formula & system & theory & remark & largest displacement of a host atom [Å] \\
\hline
TlSe-type GaInSe$_2$ & neutral vacant In site, 32-atom cell & r2SCAN meta-GGA & doubtful: a reported test of magnetic order or of stability may not show what is said of it & 1.770 \\